Calculated properties

amorphous 10:1:1 indium-gallium-zinc oxide, In atom (bonded to 5 O; 3.56 Å from the defect) at an O vacancy holding two H (charge 0; as two H on metals; the missing O was bonded to 2 In, 1 Ga and 1 Zn; nearest metals Ga at 2.2 Å, Zn at 2.2 Å, In at 2.2 Å, In at 2.3 Å and In at 3.6 Å) by DFT-r2SCAN (remark: such values missed their lab check, which had only other elements; a learned potential made the glass) => quadrupole coupling constant C_Q of ¹¹⁵In -121 MHz, η_Q 0.80
a-Al₂O₃ with a surface OH coverage of 7.2 per nm², GaCl3 adsorbed on a full inhibitor layer of (dimethylamino)trimethylsilane (bound by SiMe3(NMe2) + H* → SiC3H9* + C2H7N; 2.7 per nm²), less one molecule per cell,, 1.11 nm² periodic slab, gas held at 10 Pa by transition-state theory on rev-vdW-DF2//r2SCAN+rVV10 (remark: not checked against measurements; one patch of a glass that a learned potential made; the slab has a lower form; with estimated vibrations) => log10(equilibrium coverage) of the molecularly adsorbed species at 250 °C, as a fraction of sites and with reactions neglected 0.0
TiO₂:Ca,Ta (rutile, 1 Ca_Ti + 2 Ta_Ti in 8 f.u.), lowest-energy configuration found, relaxed at zero stress, space group Cm, ideal rutile axes a ≤ b, single domain, clamped, 0 K by DFT (LDA) (remark: the same calculation in r2SCAN+rVV10 missed its lab check; the cell is polar, so this may be a frozen ferroelectric's response; undoped rutile TiO2 comes out much too soft) => lowest principal static dielectric constant 63.9, middle eigenvalue of the static dielectric tensor 92.2, maximum static dielectric eigenvalue ε_max 97.1
beta-SiC, platinum incorporated on the carbon sublattice (Pt_C), defect charge q = 0, n_def = 1 × 10^20 cm^-3, T = 300 K, RTA solution by PBEsol (partly with r2SCAN force constants) + T-matrix and Boltzmann transport (remark: the same calculation in r2SCAN missed its lab check; from a small supercell, whose images affect the defect strongly) => frequency below which phonons contribute 50% of κ_L 5.8 THz, Λ_ph at 50% cumulative κ_ph 93 nm
formation of IrCl(CO)* and CO* from IrCl(CO)₂* on the (111) facet of Ir already carrying 3.9 CO* per nm², in-plane cell area 1.03 nm² by harmonic transition-state theory on r2SCAN+rVV10//rev-vdW-DF2 (remark: the same calculation in rev-vdW-DF2 missed its lab check on clean surfaces' barriers; the barrier may be too high, as the path starts above the reactants' lowest state) => log₁₀ of the forward rate constant k_f (s⁻¹) at 200 °C 8.3, log₁₀ of the forward rate constant k_f (s⁻¹) at 300 °C 9.1, log₁₀ of the forward rate constant k_f (s⁻¹) at 400 °C 9.6, log10 of the reverse reaction rate per site in s⁻¹ at unit coverages and 300 °C 7.4
clean Mo(110) single-crystal surface, ordered monolayer of the carboxylic acid C12H24O2 (R-COOH → RCOO* + ½ H2, R = undecyl), coverage 4.09 molecules nm⁻², 2 per surface cell by optB88-vdW on rev-vdW-DF2 geometries (remark: not checked against measurements; a carboxylate has bent over, and binds through its carbon too) => grafting energy per molecule from the vapour onto the ungrafted surface (favourable when negative) -3.55 eV
low quartz (SiO₂), gold interstitial defect (Auᵢ), charge 0, spin 1/2, about C1 symmetry, nucleus: O with 2 Si at 1.63 to 1.64 Å and 1 Au at 2.33 Å, 2.33 Å from the atom with the most spin by r2SCAN on HSE06 geometries (remark: this charge is never the stable one) => ¹⁷O quadrupole coupling constant -5.09 MHz, Voronoi spin population of the atom 0.045 electrons
MgF₂(110) surface, reaction Mg* + F* + Al(CH3)3(g) → Mg(CH3)* + AlF(CH3)2(g) at a top Mg atom (originally bonded to 5 F), surface area of 1.58 nm² per cell by HSE06-D3(BJ)//r2SCAN+rVV10 (remark: not checked against measurements; a state may be metastable) => reaction energy of ligand uptake 1.37 eV
Ru (space group P6₃/mmc, #194), free-standing (0001) slab, 0.64 nm thick,, 3-atomic-layer slab, ordered H adsorption on the top side at a coverage of 7.9 × 10¹⁴ atoms/cm² by RPBE on rescaled r2SCAN geometries => N(E_F) per atom of the conductor 1.02 states/(eV atom)
diamond-cubic Ge (space group Fd-3m), Au migration by the interstitial mechanism, path: the lowest for long-range travel, charge +1 by DFT-HSE06 (remark: an unconfirmed saddle; the same calculation in r2SCAN missed its lab check) => activation volume for migration (positive when the barrier increases with pressure) -2.7 Å³, rate of change of the diffusion barrier with equibiaxial tensile strain in the (001) plane 16 meV/%, minimum strain derivative of the migration barrier over orientations, uniaxial stress along [110] (tensile strain positive) 8 meV/%, max. dE_m/dε over orientations (uniaxial stress ∥ [110], tensile ε > 0) 8 meV/%
Si, indium–oxygen defect pair (In_Si–Oᵢ), charge 0, Cs symmetry, local vibrational mode: the 2nd highest of 2, mostly of atoms other than the defect's O by RPBE at r2SCAN's lattice => harmonic frequency calculated in the 64-atom host supercell with one k-point 598 1/cm
single cobalt adatom at the B-type step edge, with its triangular microfacet, on rhodium (111) by transition-state theory on RPBE with PBEsol's prefactor (remark: the same calculation in r2SCAN+rVV10 missed its lab check on barriers) => Γ_edge per path for hops along the step foot at 25 °C 2.6e+06 s⁻¹, Γ_edge per path for hops along the step foot at 100 °C 4e+07 s⁻¹, Γ_edge per path for hops along the step foot at 250 °C 8.8e+08 s⁻¹, Γ_edge per path for hops along the step foot at 400 °C 4.9e+09 s⁻¹
amorphous 1:4:1 indium-gallium-zinc oxide, O atom (bonded to 1 In and 2 Ga at 1.81 to 2.12 Å), non-defective cell, melt-quench realization 2 by DFT-r2SCAN (remark: such values missed their lab check; a learned potential made the glass) => C_Q(¹⁷O) 5.30 MHz, η_Q 0.59
hydroxylated monoclinic HfO₂(-111) surface (2.3 terminal OH/nm², 2.3 bridging OH/nm²), N atom (bonded to 3 C, and to Hf of the surface) of intact adsorbed NEt3, at a coverage of 0.76/nm² by PBEsol ΔSCF on r2SCAN+rVV10 geometries (remark: not checked against measurements) => core-level N 1s binding-energy shift (relative to N bonded to 3 C in gaseous NEt3) 0.34 eV
Ge–Si bond cleavage by aqueous OH⁻ in Ge(OSiH₃)₃-SiH₃ (a cluster model of SiGe beneath its native oxide), extra explicit waters: 3, etchant: 1 M, mechanism: associative by ωB97M-V/SMD//B3LYP-D4 (remark: this method missed its lab check; the change with temperature is unreliable; ωB97M-V's barriers for Ge and SiGe are far above those from measured etch rates) => ΔG‡(80 °C, largest rise from reactants or any earlier minimum) 105.5 kJ mol⁻¹, log10 of the reaction rate per bond in 1/s from the Eyring equation at 80 °C with 1 M etchant -2.7
non-crystalline InGaZnO₄ formed by cooling at 270 kelvin per picosecond, Zn atom (bonded to 4 O at 1.93 to 2.09 Å), non-defective cell, melt-quench realization 8 by HSE06 on r2SCAN geometries (remark: such values missed their lab check; a learned potential made the glass) => ⁶⁷Zn quadrupolar coupling constant C_Q 26.6 MHz
wurtzite AlN doped with 4.17% Gd on the cation sites, zero stress, one Al₄₆Gd₂N₄₈ SQS supercell, coherent switching path through the planar layered-hexagonal structure by r2SCAN+rVV10 (remark: not checked against measurements) => energy barrier for polarization reversal 235.3 meV per formula unit, total energy change on polarization reversal with the dopant configuration frozen 0.0 meV per formula unit
aqueous conversion of [RuOF4(H2O)] (octahedral, triplet) to [RuOF4(H2O)] (octahedral, singlet) by ωB97M-V/SMD//B3LYP-D4 with 12 explicit outer waters and a learned potential's vibrations (remark: not checked against measurements; unsure by about 10 kJ/mol; spin-contaminated) => standard Gibbs energy change (ΔG°, 25 °C) 8.0 kJ mol⁻¹
substitutional Rh at the Ru site 1.3 Å below the Al-terminated RuAl(100) surface by RPBE on rescaled rev-vdW-DF2 geometries (remark: the same calculation in rev-vdW-DF2 missed its lab check on pure metals) => substitutional energy of Rh at the Ru site (μ_Rh and μ_Ru from the pure solids) -0.86 eV, energy of segregation from the corresponding site 4.3 Å deep to this site (negative if favorable) 0.16 eV
reactant complex of the gas-phase ligand exchange MoOCl4 + SiH3N(CH3)2 → MoO(N(CH3)2)Cl3 + SiH3Cl, multiplicity: singlet by PW6B95-D3(BJ)//ωB97X-D3(BJ) (remark: not checked against measurements) => relative enthalpy at 298 K (vs. separated reactants) -56.3 kJ mol⁻¹
tetragonal (P42/nmc) ZrO2 with Mg on 3.12% of the cation sites and compensating vacancies on 1.56% of the O sites, clamped to the polar phase's (111) plane at +2% biaxial strain, in its own lowest orientation, one quasi-random Zr31MgO63 cell by HSE06 on r2SCAN+rVV10 geometries (remark: the same calculation in r2SCAN+rVV10 missed its lab check; the tetragonal cell is distorted, and is tetragonal only on average) => ΔE relative to the polar Pca2_1 film 5.9 meV per formula unit
In₃AlAs₄ (space group P-43m, #215), tin incorporated on the aluminum sublattice (Sn_Al), ordered phase of the alloy by r2SCAN+rVV10 => tin Bader net charge at a total defect charge of +1 0.87 e
non-crystalline Ga-Zn oxide of metal composition Ga:Zn = 1:1, Zn atom (neighbours O at 1.91, 1.96 and 1.97 Å; nearest metal Zn at 2.85 Å; 2.38 Å from the defect) at an O vacancy holding one H (charge 0; as H on metal; the missing O was bonded to 1 Ga and 3 Zn; nearest metals Ga at 1.9 Å, Zn at 2.4 Å, Zn at 2.6 Å, Ga at 2.8 Å and Zn at 2.9 Å) by LAK on r2SCAN geometries (remark: not checked against measurements; a learned potential made the glass; the isotropic part lacks core polarization; this form is never the stable one in HSE06) => zinc-67 isotropic hyperfine constant 131 MHz, zinc-67 principal hyperfine parameter A of smallest magnitude 121 MHz, principal value of A(⁶⁷Zn) with the second-largest magnitude 124 MHz, principal ⁶⁷Zn hyperfine coupling constant of largest magnitude 147 MHz
C₂H₅ on clean Cu(111), adsorbed as the whole molecule, 1.14 per square nanometre by rev-vdW-DF2 => closest bonding distance of adsorbate C to surface Cu 2.15 Å
vitreous HfSiO₄, reaction Si-O + H2O → Si-OH + H-O of one molecule with one Si-O bond, site selected for a low-lying product state, Si–O distance 1.68 Å, first shell of 4 O for the attacked Si and 2 Si for the leaving O, Si–O–Si = 130° by transition-state theory on r2SCAN+rVV10 (remark: not checked against measurements; a learned potential made the glass; other bonds change too; may be several orders of magnitude too high; the search is unsure in glasses with a metal; no tunnelling or back reaction) => common logarithm of the rate per bond in s⁻¹ at sorption equilibrium with 1 bar of gas at 25 °C -38.8
initially clean diamond(100)-(2×1) with symmetric dimers after adsorption of 19.8 F atoms per nm², surface area of 1.01 nm² per cell by r2SCAN+rVV10 (remark: a rebuilt layer, which a real surface needn't reach; r2SCAN+rVV10's magnetism here may be an artefact; this coverage is unstable against its neighbours, or a lower structure was missed) => pre-modification mean Bader charge, lifted surface C bonded to 3 added F -0.04 e, mean Bader charge after the modification, lifted surface C bonded to 3 F of the added atoms 1.99 e
H₃PO₄-assisted aqueous Si–N bond hydrolysis at Si(OH)₂-NH in the cyclic silicon nitride cluster model Si(OH)₂NH(SiH₂NH), extra explicit waters: 3, etchant: 1 M, mechanism: associative by PBE0-D3(BJ)/SMD//B3LYP-D4 (remark: this method missed its lab check; the change with temperature is unreliable; ωB97M-V's Si-N barriers are far below those from measured etch rates) => log10 of the reaction rate per bond in 1/s from the Eyring equation at 80 °C with 1 M etchant 9.7, log10 of the reaction rate per bond in 1/s from the Eyring equation at 160 °C with 1 M etchant 8.5
amorphous Al2O3 on amorphous InGaZn4O7, In atom (bonded to 5 O at 2.04 to 2.50 Å; 4.6 Å into the amorphous InGaZn4O7 from the interface) in a stack by HSE06 ΔSCF (remark: atoms' shifts narrowly missed their lab check; one small model of the interface) => In 3d CLS vs. mean BE inside a-InGaZn₄O₇ 0.46 eV
an intermediate of the gas-phase ligand exchange NbCl5 + Al(CH3)3 → Nb(CH3)Cl4 + Al(CH3)2Cl, singlet, with both the old and the new bonds by ωB97X-D3(BJ) => Al–Cl distance (bond formed in the reaction) 2.23 Å, Mayer bond order (MBO) of the Al–Cl bond created during the reaction 0.63
dissociative electron capture by gaseous PH₂(NCO) to form the PH₂⁻ anion and neutral NCO by ωB97M-V//ωB97X-D3(BJ) (remark: not checked against measurements) => 0 K thermochemical threshold energy 2.37 eV
interstitial P atom beneath the tetragonal MoSi₂(112) surface with Si termination, areal phosphorus concentration 1.2 nm⁻², lowest-energy configuration with the atom in the first 2.15 Å below the surface by r2SCAN+rVV10 on rescaled rev-vdW-DF2 geometries (remark: the same calculation in rev-vdW-DF2 missed its lab check on pure metals; a host atom moved far off its site; metastable, as a structure with a displaced host atom lies over 1 eV lower) => E_abs(P) vs. PH₃(g) − 3/2 H₂(g) (exothermic if < 0) 3.83 eV, energy relative to the P adatom 4.82 eV
AlN(10-10), with one NH2 on each top Al and one H on each top N, after replacing 1.1 NH2 per nm² by Cl, 0.93 nm² cell by RPBE//r2SCAN+rVV10 => ΔE_vac vs. the unmodified surface (referenced to the potential deep in the slab) 0.44 eV